Calculated properties

Compound  Symmetry  Functional  Remark  Energy of mixing ΔE_mix (reference states: La₂AuAg₃ and La₂AuZn₃, both in space group Pmm2) [meV atom⁻¹]
monoclinic La₂AuZnAg₂  Cm, no. 8  rMS-RPBEl  doubtful: it includes the strain energy of another functional's geometry  -12.61